Simulation summary

Within r²SCAN+rVV10//rev-vdW-DF2, CC(O)CHC(CF3)O* → CHC(CF3)O* + CCO* on Ru(0001) (remark: not checked against measurements) is found to have a reaction energy for separately adsorbed reactants and products of -0.30 eV.
the loss of one H atom from adsorbed CH2C(C)O to the Rh(211) surface, leaving CHC(C)O* and H* was studied in optB88-vdW//rev-vdW-DF2 (remark: not checked against measurements), where its reaction energy for separately adsorbed reactants and products equals 0.13 eV.
the loss of one N atom from adsorbed HCN to the Ni(111) surface, leaving CH* and N* was studied in r²SCAN+rVV10//rev-vdW-DF2 (remark: not checked against measurements), where its reaction energy for separately adsorbed reactants and products equals 0.30 eV.
Within RPBE//rev-vdW-DF2, the elementary step HCOOH* → HCO* + OH* on Mo(110) at an F precoverage of 7.1 nm⁻² (surface cell area 1.12 nm²) (remark: not checked against measurements; the layer rearranges into a higher form than its reference, and a lower one may exist) is found to have a reaction energy for separately adsorbed reactants and products of -1.10 eV.